Simulation summary

formula	symmetry	method	nearest-neighbour Pd–B distance [Å]	nearest-neighbour Pd–Ag distance [Å]
Pd3AgB	Pm-3m	DFT (r2SCAN)	2.08	2.94